* ZnCuP2O7 (C2/m, no. 12): PBEsol (remark: not the ground state) energy of formation -1.85 eV per atom